Simulation summary

CsNiC2N2Br [I4/mmm], neutral C-on-N antisite, 28-atom cell | DFT-HSE06 | theoretical occupied-unoccupied gap: 1.420 eV | total magnetic moment per cell: 3 Bohr magnetons | maximum spin magnetic moment on a single atom: 1.714 Bohr magnetons